Calculated properties

compound  space group  system  theory  remark  lattice thermal conductivity at 300 K (free paths limited by boundaries to 20 nm) [W/(m K)]  lattice thermal conductivity at 300 K (free paths limited by boundaries to 100 nm) [W/(m K)]  lattice thermal conductivity at 300 K (free paths limited by boundaries to 1000 nm) [W/(m K)]
3C-SiC  F-43m  Ta_i defect, N_defect = 1e20 cm^-3, charge state +3, free-carrier scattering omitted  PBEsol (partly with r2SCAN force constants) + T-matrix and Boltzmann transport  the same calculation in r2SCAN missed its lab check on dopants that give free carriers; the defect's scattering is probably a little low; may not be converged in the phonon mesh; from a small supercell, whose images affect the defect strongly; rough, as a distortion around the defect is nearly unstable  24.1  42.8  57.0